Computed values

Pd6InBi11 (Cm) | DFT-r2SCAN | crystal density: 11.07 g/cm3 | E_compound − E_competing phases: 38 meV/atom | E_coh per atom: 3.10 eV atom⁻¹ | Fermi-level density of states: 0.39 per eV per atom
Ge3N4 (P31c) | DFT-r2SCAN | crystal density: 5.20 g/cm3 | E_compound − E_competing phases: -130 meV/atom | E_coh per atom: 4.53 eV atom⁻¹; vs observed: density 5.25 g/cm³ (α)
GaW₆Si (Pmma) | DFT-r2SCAN | crystal density: 16.35 g/cm3 | E_compound − E_competing phases: 42 meV/atom | E_coh per atom: 6.95 eV atom⁻¹ | Fermi-level density of states: 0.24 per eV per atom
Mn₃CaO₆ (P2₁/c) | r²SCAN+U | crystal density: 4.58 g/cm3 | E_compound − E_competing phases: 8 meV/atom
Nb₁₁AuLi₆₀O₆₀ (P2/m) | DFT-r2SCAN | crystal density: 3.38 g/cm3 | E_compound − E_competing phases: 16 meV/atom | E_coh per atom: 4.93 eV atom⁻¹
W₂Ti₂₁O₄₈ (Pmm2) | DFT-r2SCAN | crystal density: 4.69 g/cm3 | E_compound − E_competing phases: 51 meV/atom | E_coh per atom: 6.69 eV atom⁻¹
AlTa₄C₃ MAX phase | DFT-r2SCAN | crystal density: 12.78 g/cm3 | E_compound − E_competing phases: 4 meV/atom | E_coh per atom: 7.94 eV atom⁻¹ | Fermi-level density of states: 0.35 per eV per atom; vs observed: density 12.9 g/cm³ (α (413 MAX phase), theoretical density from lattice parameters)
Pa₄CuTl₁₁F₃₂ (Cm) | PBE0 | crystal density: 6.68 g/cm3 | E_compound − E_competing phases: 17 meV/atom
ordered Cd₀.₅Zn₀.₅Te (I-42d) | DFT-r2SCAN | crystal density: 5.64 g/cm3 | E_compound − E_competing phases: 4 meV/atom | E_coh per atom: 2.33 eV atom⁻¹
Al₄ZnBaSi₂ (R3m) | DFT-r2SCAN | crystal density: 3.41 g/cm3 | E_compound − E_competing phases: 140 meV/atom | E_coh per atom: 3.50 eV atom⁻¹ | Fermi-level density of states: 0.23 per eV per atom
scandium sesquitelluride (R-3) | r²SCAN+rVV10 | crystal density: 5.24 g/cm3 | E_compound − E_competing phases: -50 meV/atom | E_coh per atom: 4.63 eV atom⁻¹; vs observed: Sc2Te3 (hexagonal): density 5.29 g/cm³ (298 K); Sc2Te3 (phase not stated): cohesive energy 4.38 eV per atom (heats of formation)
RuTeS (Pmn2₁) | r²SCAN+rVV10 | crystal density: 7.58 g/cm3 | E_coh per atom: 4.56 eV atom⁻¹
ordered Mg₀.₅Cd₀.₅Te (P2/m) | DFT-r2SCAN | crystal density: 4.62 g/cm3 | E_coh per atom: 2.60 eV atom⁻¹
Ru₂Tm₃La₂ (I4/mmm) | DFT-r2SCAN | crystal density: 9.19 g/cm3 | E_compound − E_competing phases: 65 meV/atom | Fermi-level density of states: 0.81 per eV per atom
Cu3Pb (P4/nmm) | DFT-r2SCAN | crystal density: 9.91 g/cm3 | E_compound − E_competing phases: 110 meV/atom | E_coh per atom: 3.52 eV atom⁻¹ | Fermi-level density of states: 0.42 per eV per atom
Y8Th4Co5Al (Immm) | DFT-r2SCAN | crystal density: 7.23 g/cm3 | E_compound − E_competing phases: 23 meV/atom | E_coh per atom: 4.80 eV atom⁻¹ | Fermi-level density of states: 0.72 per eV per atom
CdCsAs (P4/nmm) | r²SCAN+rVV10 | crystal density: 5.74 g/cm3 | E_compound − E_competing phases: -88 meV/atom | E_coh per atom: 2.29 eV atom⁻¹
PbSiC₂ (Pna2₁) | DFT-r2SCAN | crystal density: 7.83 g/cm3 | E_compound − E_competing phases: 747 meV/atom | E_coh per atom: 5.08 eV atom⁻¹
Ru₆Ta₆SiTe₂₃ (Cm) | DFT-r2SCAN | crystal density: 7.75 g/cm3 | E_compound − E_competing phases: 30 meV/atom | E_coh per atom: 4.35 eV atom⁻¹ | Fermi-level density of states: 0.25 per eV per atom
AgLi₂As (Cmcm) | r²SCAN+rVV10 | crystal density: 4.68 g/cm3 | E_compound − E_competing phases: 49 meV/atom | E_coh per atom: 2.87 eV atom⁻¹
W3Ni4Pt2 (Immm) | revTPSS | crystal density: 16.66 g/cm3 | Fermi-level density of states: 0.60 per eV per atom
Ti₄Pb₆Cs₆Si₂O₂₁ (P-31m) | DFT-r2SCAN | crystal density: 5.47 g/cm3 | E_compound − E_competing phases: 3 meV/atom | E_coh per atom: 5.17 eV atom⁻¹
TlNaF₄ (P3) | r²SCAN+rVV10 | crystal density: 7.16 g/cm3 | E_compound − E_competing phases: -19 meV/atom | E_coh per atom: 3.59 eV atom⁻¹
CaOs2 (P63/mmc) | DFT-r2SCAN | crystal density: 13.19 g/cm3 | E_compound − E_competing phases: 59 meV/atom | E_coh per atom: 6.00 eV atom⁻¹ | Fermi-level density of states: 0.81 per eV per atom
Al₃GeTe₂ (P3m1) | DFT-r2SCAN | crystal density: 3.86 g/cm3 | E_compound − E_competing phases: 114 meV/atom | E_coh per atom: 3.42 eV atom⁻¹ | Fermi-level density of states: 0.26 per eV per atom
lead lutetium tantalate (Pnma) | r²SCAN+rVV10 | crystal density: 9.99 g/cm3 | E_compound − E_competing phases: 12 meV/atom | E_coh per atom: 6.27 eV atom⁻¹
tungsten sulfide selenide (Pc) | vdW-DF3-opt2 | crystal density: 8.47 g/cm3 | E_compound − E_competing phases: 2 meV/atom
SrAl2O(BO3)2 (P21/m) | DFT-r2SCAN | crystal density: 3.17 g/cm3 | E_coh per atom: 6.44 eV atom⁻¹
Ca2PtTiSi2O10 (Pc) | DFT-r2SCAN | crystal density: 4.82 g/cm3 | E_compound − E_competing phases: 26 meV/atom | E_coh per atom: 6.04 eV atom⁻¹
RuZrTe (F-43m) | r²SCAN+rVV10 | crystal density: 8.61 g/cm3 | E_compound − E_competing phases: -61 meV/atom | E_coh per atom: 5.89 eV atom⁻¹
LaHfSb (I4/mmm) | DFT-r2SCAN | crystal density: 8.70 g/cm3 | E_compound − E_competing phases: 191 meV/atom | E_coh per atom: 5.11 eV atom⁻¹ | Fermi-level density of states: 0.76 per eV per atom
GaPtFe₂ (F-43m) | DFT-r2SCAN | crystal density: 11.79 g/cm3 | E_compound − E_competing phases: 48 meV/atom | E_coh per atom: 4.78 eV atom⁻¹ | Fermi-level density of states: 0.46 per eV per atom